When CaNiSc4O8 in R3m is calculated with r²SCAN+U, the density of states effective mass for electrons is 2.4 m₀, the 300 K effective density of conduction-band states N_C is 9.6e+19 per cm³, the energy separation to the next conduction band of the same spin is 0.00 eV, the hole effective mass m_p* is 18 m₀, the m*_DOS,h is 23 m₀ and the hole effective density of states (Nv) at 300 K is 2.7e+21 per cm³.
When PrBr3 in P63/m is calculated with r²SCAN+rVV10, the density of states effective mass for electrons is 1.2 m₀, the 300 K effective density of conduction-band states N_C is 3.3e+19 per cm³, the energy separation between the two lowest conduction bands is 0.17 eV, the hole effective mass m_p* is 2.4 m₀, the m*_DOS,h is 5.9 m₀ and the hole effective density of states (Nv) at 300 K is 3.6e+20 per cm³.
We ran r2SCAN on half-Heusler TaIrSn and found that its density of states effective mass for electrons is 0.70 m₀, its 300 K effective density of conduction-band states N_C is 1.5e+19 per cm³, its energy separation between the two lowest conduction bands is 0.74 eV, its hole effective mass m_p* is 0.77 m₀, its m*_DOS,h is 3.3 m₀ and its hole effective density of states (Nv) at 300 K is 1.5e+20 per cm³.
When C12H28B10Si2 in C2/m is calculated with r²SCAN+rVV10, the density of states effective mass for electrons is 5.7 m₀, the 300 K effective density of conduction-band states N_C is 3.4e+20 per cm³, the energy separation between the two lowest conduction bands is 0.01 eV, the hole effective mass m_p* is 4.0 m₀, the m*_DOS,h is 5.1 m₀ and the hole effective density of states (Nv) at 300 K is 2.9e+20 per cm³.
When Y3GaTe6 in Cmc21 is calculated with r²SCAN+rVV10, the density of states effective mass for electrons is 0.89 m₀, the 300 K effective density of conduction-band states N_C is 2.1e+19 per cm³, the energy separation between the two lowest conduction bands is 0.22 eV, the hole effective mass m_p* is 0.47 m₀, the m*_DOS,h is 1.5 m₀ and the hole effective density of states (Nv) at 300 K is 4.7e+19 per cm³.
We ran r2SCAN on Na2CuP4O12 in C2/c and found that its density of states effective mass for electrons is 13 m₀, its 300 K effective density of conduction-band states N_C is 1.2e+21 per cm³, its energy separation to the next conduction band of the same spin is 0.00 eV, its energy offset to the CBM of the other spin channel is 3.22 eV, its m*_DOS,h is 13 m₀ and its hole effective density of states (Nv) at 300 K is 1.2e+21 per cm³.
When Fe(BC4N4)2·2H2O in I-42d is calculated with r²SCAN+rVV10, the density of states effective mass for electrons is 16 m₀, the 300 K effective density of conduction-band states N_C is 1.6e+21 per cm³, the energy separation to the next conduction band of the same spin is 0.00 eV, the energy offset to the CBM of the other spin channel is 1.15 eV, the hole effective mass m_p* is 9.6 m₀ and the m*_DOS,h is 4.1 m₀.
When C12H12N4 in P21/c is calculated with r²SCAN+rVV10, the density of states effective mass for electrons is 5.2 m₀, the 300 K effective density of conduction-band states N_C is 3e+20 per cm³, the energy separation between the two lowest conduction bands is 0.00 eV, the m*_DOS,h is 30 m₀, the hole effective density of states (Nv) at 300 K is 4.1e+21 per cm³ and the energy separation ΔE to the next valence band is 0.00 eV.
We ran r2SCAN on CsK2AsF6 in P21/c and found that its density of states effective mass for electrons is 4.3 m₀, its 300 K effective density of conduction-band states N_C is 2.3e+20 per cm³, its energy separation between the two lowest conduction bands is 0.00 eV, its hole effective mass m_p* is 7.8 m₀, its m*_DOS,h is 13 m₀ and its hole effective density of states (Nv) at 300 K is 1.2e+21 per cm³.
When thallium metaborate in P41 is calculated with r2SCAN, the density of states effective mass for electrons is 1.1 m₀, the 300 K effective density of conduction-band states N_C is 3e+19 per cm³, the energy separation between the two lowest conduction bands is 0.04 eV, the hole effective mass m_p* is 2.8 m₀, the m*_DOS,h is 5.1 m₀ and the hole effective density of states (Nv) at 300 K is 2.9e+20 per cm³.
When Ca4SiP4 in P42/nmc is calculated with r2SCAN, the density of states effective mass for electrons is 0.80 m₀, the 300 K effective density of conduction-band states N_C is 1.8e+19 per cm³, the energy separation between the two lowest conduction bands is 0.51 eV, the hole effective mass m_p* is 1.3 m₀, the m*_DOS,h is 3.3 m₀ and the hole effective density of states (Nv) at 300 K is 1.5e+20 per cm³.
When KAgAlF6 in C2 is calculated with r2SCAN, the density of states effective mass for electrons is 7.6 m₀, the 300 K effective density of conduction-band states N_C is 5.3e+20 per cm³, the energy offset to the CBM of the other spin channel is 4.38 eV, the hole effective mass m_p* is 9.3 m₀, the m*_DOS,h is 6.3 m₀ and the hole effective density of states (Nv) at 300 K is 3.9e+20 per cm³.
We ran r2SCAN on cuprous oxide in Fd-3m and found that its density of states effective mass for electrons is 1.1 m₀, its 300 K effective density of conduction-band states N_C is 2.7e+19 per cm³, its energy separation between the two lowest conduction bands is 3.16 eV, its hole effective mass m_p* is 1.7 m₀, its m*_DOS,h is 3.3 m₀ and its hole effective density of states (Nv) at 300 K is 1.5e+20 per cm³. In experiments on Cu2O (phase not stated), the hole mass is 0.58 m_e (smallest effective mass).
We ran r²SCAN+rVV10 on Ba4NpS6 in R-3c and found that its density of states effective mass for electrons is 4.2 m₀, its 300 K effective density of conduction-band states N_C is 2.1e+20 per cm³, its energy separation to the next conduction band of the same spin is 0.01 eV, its energy offset to the CBM of the other spin channel is 0.65 eV, its hole effective mass m_p* is 2.5 m₀ and its m*_DOS,h is 1.5 m₀.
We ran r²SCAN+U on BaHgNiF6 in P-31c and found that its density of states effective mass for electrons is 0.54 m₀, its 300 K effective density of conduction-band states N_C is 1e+19 per cm³, its energy separation to the next conduction band of the same spin is 0.48 eV, its energy offset to the CBM of the other spin channel is 0.04 eV, its hole effective mass m_p* is 44 m₀ and its m*_DOS,h is 31 m₀.
When uklonskovite (NaMg(SO4)F·2H2O) is calculated with r2SCAN, the density of states effective mass for electrons is 0.53 m₀, the 300 K effective density of conduction-band states N_C is 9.6e+18 per cm³, the energy separation between the two lowest conduction bands is 2.75 eV, the hole effective mass m_p* is 11 m₀, the m*_DOS,h is 9.0 m₀ and the hole effective density of states (Nv) at 300 K is 6.7e+20 per cm³.
When PrLuO3 perovskite is calculated with r2SCAN, the density of states effective mass for electrons is 3.6 m₀, the 300 K effective density of conduction-band states N_C is 1.7e+20 per cm³, the energy separation between the two lowest conduction bands is 0.00 eV, the hole effective mass m_p* is 2.1 m₀, the m*_DOS,h is 3.4 m₀ and the hole effective density of states (Nv) at 300 K is 1.6e+20 per cm³.
When C18H13N3O3 in P-1 is calculated with r²SCAN+rVV10, the density of states effective mass for electrons is 9.4 m₀, the 300 K effective density of conduction-band states N_C is 7.3e+20 per cm³, the energy separation between the two lowest conduction bands is 0.13 eV, the hole effective mass m_p* is 2.4 m₀, the m*_DOS,h is 4.2 m₀ and the hole effective density of states (Nv) at 300 K is 2.2e+20 per cm³.
When Cs3TlIn2Br6 in C2/m is calculated with r²SCAN+rVV10, the density of states effective mass for electrons is 0.49 m₀, the 300 K effective density of conduction-band states N_C is 8.5e+18 per cm³, the energy separation between the two lowest conduction bands is 1.34 eV, the hole effective mass m_p* is 3.6 m₀, the m*_DOS,h is 5.2 m₀ and the hole effective density of states (Nv) at 300 K is 3e+20 per cm³.
When NaRaSc(BO3)2 in R-3 is calculated with r2SCAN, the density of states effective mass for electrons is 0.75 m₀, the 300 K effective density of conduction-band states N_C is 1.6e+19 per cm³, the energy separation between the two lowest conduction bands is 0.49 eV, the hole effective mass m_p* is 1.8 m₀, the m*_DOS,h is 2.5 m₀ and the hole effective density of states (Nv) at 300 K is 1e+20 per cm³.
We ran r²SCAN+rVV10 on C18H20O4 in P-1 and found that its density of states effective mass for electrons is 1.7 m₀, its 300 K effective density of conduction-band states N_C is 5.5e+19 per cm³, its energy separation between the two lowest conduction bands is 0.21 eV, its hole effective mass m_p* is 4.2 m₀, its m*_DOS,h is 7.8 m₀ and its hole effective density of states (Nv) at 300 K is 5.5e+20 per cm³.
When RbPuP2S7 in P21/c is calculated with r2SCAN, the density of states effective mass for electrons is 12 m₀, the 300 K effective density of conduction-band states N_C is 1.1e+21 per cm³, the energy separation to the next conduction band of the same spin is 0.00 eV, the energy offset to the CBM of the other spin channel is 1.10 eV, the m*_DOS,h is 10 m₀ and the hole effective density of states (Nv) at 300 K is 7.9e+20 per cm³.
When Rb2MnFeBr6 in C2/m is calculated with r²SCAN+U+rVV10, the density of states effective mass for electrons is 0.52 m₀, the 300 K effective density of conduction-band states N_C is 9.3e+18 per cm³, the energy separation to the next conduction band of the same spin is 0.82 eV, the energy offset to the CBM of the other spin channel is 1.14 eV, the hole effective mass m_p* is 4.5 m₀ and the m*_DOS,h is 4.5 m₀.
When Cs2BeO2 in C2/m is calculated with r2SCAN, the density of states effective mass for electrons is 0.43 m₀, the 300 K effective density of conduction-band states N_C is 7.1e+18 per cm³, the energy separation between the two lowest conduction bands is 1.55 eV, the hole effective mass m_p* is 6.4 m₀, the m*_DOS,h is 5.9 m₀ and the hole effective density of states (Nv) at 300 K is 3.6e+20 per cm³.
We ran r²SCAN+U+rVV10 on Fr2VCl5F in I4mm and found that its density of states effective mass for electrons is 12 m₀, its 300 K effective density of conduction-band states N_C is 1e+21 per cm³, its energy separation to the next conduction band of the same spin is 0.00 eV, its hole effective mass m_p* is 8.6 m₀, its m*_DOS,h is 6.6 m₀ and its hole effective density of states (Nv) at 300 K is 4.3e+20 per cm³.
We ran r2SCAN on K2Sr(SO4)2 in R-3m and found that its density of states effective mass for electrons is 0.51 m₀, its 300 K effective density of conduction-band states N_C is 9.1e+18 per cm³, its energy separation between the two lowest conduction bands is 0.78 eV, its hole effective mass m_p* is 7.5 m₀, its m*_DOS,h is 9.0 m₀ and its hole effective density of states (Nv) at 300 K is 6.8e+20 per cm³.
We ran r2SCAN on Na4Ce3BiS8 in R-3m and found that its density of states effective mass for electrons is 2.7 m₀, its 300 K effective density of conduction-band states N_C is 1.1e+20 per cm³, its energy separation to the next conduction band of the same spin is 0.04 eV, its energy offset to the CBM of the other spin channel is 0.06 eV, its m*_DOS,h is 19 m₀ and its hole effective density of states (Nv) at 300 K is 2e+21 per cm³.
We ran r²SCAN+rVV10 on Li4Np3Se8 in R-3m and found that its density of states effective mass for electrons is 17 m₀, its 300 K effective density of conduction-band states N_C is 1.8e+21 per cm³, its energy separation to the next conduction band of the same spin is 0.00 eV, its hole effective mass m_p* is 1.7 m₀, its m*_DOS,h is 2.1 m₀ and its hole effective density of states (Nv) at 300 K is 7.8e+19 per cm³.
We ran r²SCAN+rVV10 on cesium strontium chloride in P4/mbm and found that its density of states effective mass for electrons is 0.42 m₀, its 300 K effective density of conduction-band states N_C is 6.8e+18 per cm³, its energy separation between the two lowest conduction bands is 0.46 eV, its hole effective mass m_p* is 3.9 m₀, its m*_DOS,h is 6.9 m₀ and its hole effective density of states (Nv) at 300 K is 4.6e+20 per cm³.
When RbCdBe2F8 in C2/m is calculated with r2SCAN, the density of states effective mass for electrons is 18 m₀, the 300 K effective density of conduction-band states N_C is 1.9e+21 per cm³, the hole effective mass m_p* is 3.3 m₀, the m*_DOS,h is 5.7 m₀, the hole effective density of states (Nv) at 300 K is 3.4e+20 per cm³ and the valence-band separation E_v1 − E_v2 within the VBM spin channel is 0.04 eV.
We ran r²SCAN+U on Ag2VF6 in P21/c and found that its density of states effective mass for electrons is 9.1 m₀, its 300 K effective density of conduction-band states N_C is 6.9e+20 per cm³, its energy separation to the next conduction band of the same spin is 0.00 eV, its energy offset to the CBM of the other spin channel is 0.77 eV, its hole effective mass m_p* is 18 m₀ and its m*_DOS,h is 13 m₀.
When hurlbutite (CaBe2(PO4)2) is calculated with r2SCAN, the density of states effective mass for electrons is 0.55 m₀, the 300 K effective density of conduction-band states N_C is 1e+19 per cm³, the energy separation between the two lowest conduction bands is 0.74 eV, the hole effective mass m_p* is 11 m₀, the m*_DOS,h is 12 m₀ and the hole effective density of states (Nv) at 300 K is 1e+21 per cm³.